Formula & Symmetry & Case & Functional & Remark & Equilibrium activation energy of diffusion by Ti vacancies, from its most stable site (Ti-rich) [eV] & Equilibrium activation energy of diffusion by Ti vacancies, from its most stable site (Si-rich) [eV] \\
\hline
TiSi & Pnma & solute Ta atoms, rich limits set by the pure elements or spontaneous vacancies, ignoring other compounds & r2SCAN & this method missed its lab check & 7.39 & 5.78 \\